Crystal  Space group  System  Method  Remark  Result
KIr4Ge2  Cmmm, #65  NSP calculation  DFT-r2SCAN  -  mass density 11.74 g/cm3; cohesive energy 5.41 eV atom⁻¹; electronic density of states at the Fermi level N(EF) 0.778 per eV per atom
Cs2GaH4I  P21/m  -  DFT-r2SCAN  -  calculated direct gap Eg^dir 4.67 eV
Rb2Nb3Tc3Te6  P-6  -  DFT-PBEsol  -  formation energy -0.56 eV atom⁻¹
Zr8O3  I4/mmm, #139  -  DFT-r2SCAN  -  V/N 17.2 Å³ per atom
ScMoO4(IO3)  P-1  -  DFT-HSE06  -  calculated band gap 4.93 eV
ThSb2  P4/nmm, #129  -  DFT-PBE  -  formation energy -0.78 eV atom⁻¹
SrCaNCl  Imma  -  r2SCAN+rVV10  -  mass density 3.56 g/cm3; decomposition energy ΔEd (compound minus competing phases) 76 meV per atom; cohesive energy 4.31 eV atom⁻¹
SbBO3  Cc  -  r2SCAN+D4  -  V/N 15.6 Å³ per atom
LiB3O5  C222_1, #20  -  DD-r2SCANH  -  DD-r²SCANH Eg(min. direct) − Eg(fundamental) 0.05 eV
Ba2PI  R-3m, #166  -  HSEsol  -  V/N 39.2 Å³ per atom
Bi3O2ClF4  P-1, #2  -  r2SCAN+rVV10  -  formation energy -2.04 eV atom⁻¹
GdC4  Immm, #71  -  DFT-r2SCAN  -  V/N 12.3 Å³ per atom
U2FeP2  P6_3/mmc, #194  -  DFT-r2SCAN  -  formation energy -0.94 eV atom⁻¹
SrAcMnFeO6  F-43m, #216  -  DFT-r2SCAN  the magnetic order is undecided  total magnetic moment per atom 0.80 μ_B/atom
Li3BeBrF4  R3m, #160  -  DFT-r2SCAN  -  mass density 2.46 g/cm3; decomposition energy ΔEd (compound minus competing phases) 69 meV per atom; cohesive energy 4.38 eV atom⁻¹
Zr5Pt3Cu  P63/mcm  -  DFT-r2SCAN  -  formation energy -0.77 eV atom⁻¹